DFT results

Within DFT (r2SCAN), LaInGe2 (No. 105) is found to have a mean atomic volume of 24 Å3/atom. Within r²SCAN+rVV10, Cs3Be2Br8 (No. 166) is found to have a mean atomic volume of 34 Å3/atom. Ra3Ga2Ge4O14 (P321) was studied in DFT (r2SCAN), where its mean atomic volume equals 15 Å3/atom. Within r²SCAN+rVV10, NaAgTiBr6 (No. 149) is found to have a mean atomic volume of 28 Å3/atom. Within r²SCAN+rVV10, RbLiPb2Br6 (No. 146) is found to have a mean atomic volume of 34 Å3/atom. K3TlF4 (No. 139) was studied in DFT (r2SCAN), where its mean atomic volume equals 20 Å3/atom. Within DFT (r2SCAN), Ba2Ir2GaSn3 (No. 8) is found to have a mean atomic volume of 26 Å3/atom. C22H28Br2N4O2PdS2 (No. 2) was studied in r²SCAN+rVV10, where its mean atomic volume equals 10 Å3/atom. Within r²SCAN+rVV10, C22H40N2O4 (P-1) is found to have a mean atomic volume of 8 Å3/atom. MnRu4Al3 (No. 123) was studied in DFT (r2SCAN), where its mean atomic volume equals 13 Å3/atom. Within DFT (r2SCAN), Ca2Pd3ZnGa4 (No. 115) is found to have a mean atomic volume of 19 Å3/atom. KH2At (No. 11) was studied in r²SCAN+rVV10, where its mean atomic volume equals 30 Å3/atom. RhPtSb4 (No. 14) was studied in DFT (r2SCAN), where its mean atomic volume equals 23 Å3/atom. TaFe2Ru (No. 216) was studied in DFT (r2SCAN), where its mean atomic volume equals 14 Å3/atom. Within DFT (r2SCAN), La2Au3Ga4Al (P-4m2) is found to have a mean atomic volume of 21 Å3/atom. Within DFT (r2SCAN), Ti6Co5Ir (Immm) is found to have a mean atomic volume of 14 Å3/atom. Ni6Pd2N (No. 225) was studied in DFT (r2SCAN), where its mean atomic volume equals 11 Å3/atom. Within DFT (r2SCAN), TiCuSi (P-62m) is found to have a mean atomic volume of 14 Å3/atom. Ca2Pt3Ge4 (No. 64) was studied in DFT (r2SCAN), where its mean atomic volume equals 18 Å3/atom. YIrGa (No. 62) was studied in DFT (r2SCAN), where its mean atomic volume equals 19 Å3/atom. Within DFT (r2SCAN), NaCaPt2P2 (No. 26) is found to have a mean atomic volume of 20 Å3/atom. Within DFT (r2SCAN), AgPdAs2O7 (C2) is found to have a mean atomic volume of 13 Å3/atom. Within DFT (r2SCAN), (VO)2(SeO3)3 (No. 14) is found to have a mean atomic volume of 14 Å3/atom. Within r²SCAN+rVV10, LiTl2HgBr5 (No. 36) is found to have a mean atomic volume of 30 Å3/atom.